{"formula": "orthorhombic Ga2B4AsSb5", "sg": "Pmm2, #25", "xc": "r²SCAN", "cell length a [angstrom]": 3.838, "cell length b [angstrom]": 11.62, "unit cell dimension c [angstrom]": 5.528, "density [g cm⁻³]": 5.836, "mean nearest-neighbour distance [angstrom]": 2.307, "mean bond length at the B site for 4-fold coordination [angstrom]": 2.306}
{"formula": "rhombohedral In3Te4", "sg": "R-3m, #166", "case": "indium-site gallium (site 1 of 2), 1/12 substitution", "xc": "r2SCAN+D3(BJ)", "cell length a [angstrom]": 4.264, "unit cell dimension c [angstrom]": 40.80, "average distance from the impurity site to the 6 nearest atoms [angstrom]": 2.958, "change in average atomic volume [%]": -1.089}
{"formula": "rhombohedral In2Ga4AlAs7", "sg": "R3m, #160", "xc": "HSE06", "cell length a [angstrom]": 4.104, "unit cell dimension c [angstrom]": 70.54}
{"formula": "monoclinic RuCo2Ni2Al5", "sg": "Cm, #8", "case": "cobalt-site silver (14-fold site), 1/6 substitution", "xc": "PBEsol", "cell length a [angstrom]": 7.098, "cell length b [angstrom]": 4.093, "unit cell dimension c [angstrom]": 8.696, "average distance from the impurity site to the 14 nearest atoms [angstrom]": 2.732, "change in average atomic volume [%]": 2.288}